DFT results

When a top Sc atom (originally bonded to 5 F) carrying 1 Br (the surface has 1 F fewer) on ScF3(100) at its fivefold site (1.62 nm² cell) is calculated with r²SCAN+rVV10, the net Bader charge on the Sc atom is 2.25 e, the outward shift of the Sc atom is 0.01 Å, the bond length from the Sc atom to its nearest bonded surface atom is 1.98 Å and the N$_b$(Sc–surface), remaining is 5.
When titanium-site scandium in rutile TiO$_2$ (P4$_2$/mnm) is calculated with DFT (r2SCAN), the scandium Bader net charge at a total defect charge of +1 is 2.10 e and the scandium Bader net charge at a total defect charge of -1 is 2.12 e.
When the reaction Sc (adatom) + Ga (top layer) → Sc (top layer) + Ga (adatom) (incorporation of an adatom) on clean GaN (10$\bar{1}$0) facet (surface cell area 1.32 nm²) is calculated with r²SCAN+rVV10, the Bader charge of the Sc atom (as an adatom) is 1.46 e and the Bader charge of the Sc atom (in the top layer) is 1.89 e.
When a top Sc atom (originally bonded to 5 O) carrying 3 acac (the surface has 3 H on its O atoms) on clean Sc$_2$O$_3$(111) surface of the bixbyite phase (surface unit cell of 1.67 nm²) is calculated with r²SCAN+rVV10 (remark: a state may be metastable), the net Bader charge on the Sc atom is 2.13 e, the total Bader charge of the ligands is -2.42 e, the outward shift of the Sc atom is 1.44 Å, the bond length from the Sc atom to its nearest bonded surface atom is 2.01 Å and the N$_b$(Sc–surface), remaining is 2.
When indium-site scandium in zinc-blende InAs is calculated with r²SCAN+rVV10, the scandium Bader net charge at a total defect charge of 0 is 1.69 e.
When indium-site scandium in ZnInGaO$_4$ (R3m) is calculated with DFT (r2SCAN), the scandium Bader net charge at a total defect charge of 0 is 2.14 e.
We ran DFT (r2SCAN) on Sc on Si's site in α-Si3N4 (P31c) (on the 6c site with 4 N neighbours at a mean 1.74 Å) (remark: may be far off, from a poor partition) and found that its scandium Bader net charge at a total defect charge of +1 is 1.97 e and its scandium Bader net charge at a total defect charge of -1 is 1.92 e.
When Sc on Mg's site in MgO (Fm-3m) is calculated with DFT (r2SCAN), the scandium Bader net charge at a total defect charge of +1 is 2.05 e.
We ran DFT (r2SCAN) on aluminum-site scandium in sapphire (Al$_2$O$_3$) and found that its scandium Bader net charge at a total defect charge of 0 is 2.08 e and its scandium Bader net charge at a total defect charge of -1 is 1.56 e.